Computed values

With HISS, we obtain for oxygen vacancy (V_O) in amorphous indium gallium zinc oxide with In:Ga:Zn = 4:2:3 (Fermi level at the conduction band edge, relative to ½O₂) (remark: a learned potential made the glass; not checked against measurements) a std. dev. over samples of the combined lowest formation energy and long-range migration barrier, charge +2 of 0.18 eV.